compound & symmetry & case & theory & remark & substitution energy [eV] \\
\hline
BaBiO3 & R3 & P substituting for Bi (site 2 of 2), 1 in 8 & LDA & doubtful: it includes the strain energy of another functional's geometry & -3.44 \\
Mg$_{3}$Zr$_{4}$ & P6$_{3}$/m & $\mathrm{Sn_{Mg}}$, on 1 of 12 sublattice sites & HSE06 & - & -1.25 \\